Compound, Space group, Case, Method, Remark, Result
CF₃ adsorbed on H-terminated Si(100)-(2×1) with one H per dimer atom, -, 0.85 intact molecules per nm², r²SCAN+rVV10, "at best metastable, as a reacted form is lower in r2SCAN+rVV10; a bond of the surface opens", deformation energy of the surface 2.44 eV; deformation energy of the adsorbate 0.24 eV; interaction energy of the deformed adsorbate and surface -3.52 eV; nonlocal dispersion term of the adsorption energy -0.18 eV; zero-point energy change on adsorption 0.04 eV; highest harmonic wavenumber of the adsorbate 1145 cm-1
amorphous SiO₂ with 4.1×10¹⁴ OH/cm², -, "reaction O-[C4H12NSi]* + Ru(dmpd)2 → O-Ru(dmpd)* + [C4H12NSi]dmpd (Ru(dmpd)2 = bis(2,4-dimethylpentadienyl)ruthenium) at a full inhibitor layer of bis(dimethylamino)dimethylsilane (bound by SiMe2(NMe2)2 + H* → SiC4H12N* + C2H7N; 2.1 per nm²), less one molecule per cell,, slab cell with a surface area of 1.45 nm²", optB88-vdW//r²SCAN+rVV10, "not checked against measurements; from a constrained structure, not a true saddle; one patch of a glass that a learned potential made; the reference layer relaxed to a lower form; the slab has a lower form", transition-state energy (relative to the separated reactants) 3.51 eV; activation barrier (from the adsorbed state) 4.59 eV
zinc-blende GaAs, F-43m, Fe on Ga's site, r²SCAN with HSE06 band edges, this method missed its lab check on levels, zero phonon line (electron capture at charge 0) 0.70 eV
vacuum-separated Hf₀.₅Zr₀.₅O₂ (110) slab containing 8 cation planes and constructed from the non-centrosymmetric orthorhombic structure (space group Pca2_1), -, "spontaneous polarization along c, Hf/Zr/Hf/Zr plane sequence, top and bottom surfaces each with 4 H₂O added per 37 Å²", one-shot HSE06 on r²SCAN+rVV10 orbitals and geometries, this method missed its lab check; some molecules are loosely bound and turn easily; sensitive to the arrangement of H; the k-mesh can miss a band edge, "ionisation energy (from the bulk band edge, mean of both faces) 7.54 eV"
gas-phase reaction GeH3F → GeH2 + HF, -, -, ωB97M(2)//PBE0-D3(BJ), not checked against measurements, reaction enthalpy at 298 K 204.9 kJ/mol
"HfO₂(1̄11) (monoclinic, hydroxylated, terminal OH 2.3/nm², bridging OH 2.3/nm²)", -, "band of the O-H stretch of OH bonded to two Hf (one mode per cell) at the reacting site after the step O-H* + HfBr4 → O-HfBr3* + HBr, A_cell = 1.3 nm²", DFT-PBEsol, such values missed their lab check in r2SCAN+rVV10; the product may have lower forms, harmonic wavenumber 3661 cm-1
gas-phase reaction GaMe2(SiMe3) → GaMe2 + SiMe3, -, -, PBE0-D3(BJ), not checked against measurements, bond dissociation enthalpy at 298 K 274.0 kJ/mol; reaction entropy at 298 K and 1 bar 150 J/(mol K)
"MFM capacitor at 0 V (ferroelectric: tetragonal P4mm PbZr₀.₅Ti₀.₅O₃ (001), both electrodes: Al (001))", -, "17 cation planes thick, ending in (Zr,Ti)O2, ordered alloy, fcc Al strained to fit the film, abrupt single-domain model, planes counted from the interface that the polarization points away from", r²SCAN+rVV10, not checked against measurements, density of states at the Fermi level in cation plane 7 0.0054 per eV per cation; density of states at the Fermi level in cation plane 8 1.4e-05 per eV per cation; density of states at the Fermi level in cation plane 9 0.00013 per eV per cation; density of states at the Fermi level in cation plane 10 6.6e-07 per eV per cation; density of states at the Fermi level in cation plane 11 1.5e-05 per eV per cation; density of states at the Fermi level in cation plane 12 5.3e-06 per eV per cation
formation of CH₃CHC* and H* from CH₃CH₂C* on the Mo/N-terminated β-Mo₂N(001) slab, -, -, harmonic transition-state theory on RPBE//rev-vdW-DF2, -, "log10 of the forward rate constant in s⁻¹ (200 °C) 10.0; log10 of the forward rate constant in s⁻¹ (300 °C) 10.5; log10 of the forward rate constant in s⁻¹ (400 °C) 10.9; log10 of the backward rate constant in s⁻¹ (300 °C, per site at unit coverages) 8.2"
"Co-doped, O-deficient tetragonal Hf₀.₅Zr₀.₅O₂ (P42/nmc) with Co on 3.12% of cation sites and compensating vacancies on 1.56% of O sites", -, "cell and ions relaxed to zero stress, single Zr₁₆Hf₁₅CoO₆₃ SQS cell", r²SCAN+rVV10, -, volume per cation site 33.20 Å³; net spin moment of the cell (from a start with parallel spins) 3 μB
ZnTe, F-43m, "coherent twin boundary on (111), a rotation twin, under 3% tensile strain along the plane's normal, counting the work against that constant stress", LDA on r²SCAN geometries, -, step in an electron's potential energy across the fault (going towards the cation face) -0.012 eV
gas-phase dissociation of the loosely bound Co(CO)(NO)(OH₂)⁻ complex into Co(CO)(NO)⁻ and H₂O, -, -, ωB97M-V//ωB97X-D3(BJ), not checked against measurements; spin-contaminated, dissociation energy at 0 K 0.36 eV
gaseous MoO2H⁻, -, "triplet, anion of: hydridodioxomolybdenum", ωB97X-D3(BJ), -, harmonic wavenumber (mode 1 of 6 in ascending order) 140 cm-1; harmonic wavenumber (mode 2 of 6 in ascending order) 288 cm-1; harmonic wavenumber (mode 3 of 6 in ascending order) 622 cm-1; harmonic wavenumber (mode 4 of 6 in ascending order) 916 cm-1; harmonic wavenumber (mode 5 of 6 in ascending order) 968 cm-1; harmonic wavenumber (mode 6 of 6 in ascending order) 1679 cm-1
AlH* → Al* + H* on Mo(110), -, -, optB88-vdW//rev-vdW-DF2, the same calculation in rev-vdW-DF2 missed its lab check, activation barrier from the adsorbed reactant 0.15 eV
gas-phase dipolar dissociation e⁻ + PtCl₂(CO) → PtCl₂⁻ + CO⁺ + e⁻, -, -, B2GP-PLYP-D3(BJ)//ωB97X-D3(BJ), not checked against measurements, thermochemical threshold energy at 0 K 12.26 eV
Rh(C₂H₄)(CO)₂* on Al/Rh-terminated RhAl(110), -, -, rev-vdW-DF2, this method missed its lab check, "formation energy (against Rh(s), CH4(g), H2O(g) and H2(g)) 3.63 eV"
polar Pca2₁ phase of HfO₂ with 3.12 cat.% Ni and compensating vacancies on 1.56% of O sites, -, "zero pressure, single Hf₃₁NiO₆₃ SQS realization, uniform (no nucleation or domain walls) switching via Pbcm with through-plane O displacement past the cations", r²SCAN+rVV10, not checked against measurements, "switching barrier 165.2 meV per formula unit; energy of the reversed state relative to the start, with the dopants left in place 0.0 meV per formula unit; spontaneous polarization (half the charge switched along c) 67.5 μC/cm²"
Σ43 (556)[1-10] symmetric tilt grain boundary in bcc Nb, -, -, DFT (r2SCAN), a lower structure may exist, shortest Nb-Nb distance 2.49 Å
tetragonal WSi₂ (tungsten silicide), "I4/mmm, no. 139", "(211) facet, outer planes as cut: Si/Si/W/Si at depths of 0.0/0.5/0.9/1.4 Å, axes: 3.2 × 3.2 × 7.9 Å", r²SCAN+rVV10//rev-vdW-DF2, not checked against measurements, surface energy (at mid-range chemical potentials) 2.87 J/m²
clean Cu(111), -, "reaction pyridine → C5H4N* + H* (by C-H scission), A = 0.88 nm², P = 10 Pa", transition-state theory on optB88-vdW//r²SCAN+rVV10, r2SCAN+rVV10 missed its lab check on sticking probabilities; assumes that the H is carried off, "log10 of the net rate per site in s⁻¹, ignoring competing reactions (150 °C) -3.8; log10 of the net rate per site in s⁻¹, ignoring competing reactions (250 °C) -3.0; log10 of the net rate per site in s⁻¹, ignoring competing reactions (350 °C) -2.4; log10 of the net rate per site in s⁻¹, ignoring competing reactions (450 °C) -2.0"
amorphous InGaZnO₄ with 6.9×10¹⁴ OH/cm², -, "reaction [C6H6N]* + MoO2Cl2 → Cl* + [C6H6N]MoO2Cl at a full inhibitor layer of aniline (bound by aniline + OH* → C6H6N* + H2O; 4.3 per nm²), less one molecule per cell,, slab cell with a surface area of 1.16 nm²", rev-vdW-DF2//r²SCAN+rVV10, not checked against measurements; an unconfirmed saddle; one patch of a glass that a learned potential made; the slab has a lower form, transition-state energy (relative to the separated reactants) 0.03 eV; activation barrier (from the adsorbed state) 0.85 eV
hexagonal KAu₅, "P6/mmm, no. 191", r2SCAN-optimized geometry, HSE06 + Boltzmann transport with a constant relaxation time, the same calculation in r2SCAN missed its lab check on Hall coefficients for a constant mean free path, ordinary weak-field Hall coefficient at 295 K (negative if electron-like) (field along a) -0.704 ×10⁻¹⁰ m³/C; ordinary weak-field Hall coefficient at 295 K (negative if electron-like) (field along c) -3.48 ×10⁻¹⁰ m³/C; ordinary weak-field Hall coefficient at 295 K (negative if electron-like) (averaged over directions) -1.63 ×10⁻¹⁰ m³/C
the gas-phase reaction ZrCp2Me2 → ZrCp2Me + Me, -, -, a collision-limit estimate on PBE0-D3(BJ), not checked against measurements, log10 of an upper bound on the high-pressure rate constant in s⁻¹ (200 °C) -8.5; log10 of an upper bound on the high-pressure rate constant in s⁻¹ (300 °C) -3.8; log10 of an upper bound on the high-pressure rate constant in s⁻¹ (400 °C) -0.5
an extra Cu atom in fluorosilicate glass (SiOF) with 7% F, -, "charge 0, mean over cells' lowest sites", DFT (r2SCAN), not checked against measurements; the glass is a bond-switching model, solution energy (against bulk Cu) 3.60 eV; solution energy (against a free Cu atom) -0.29 eV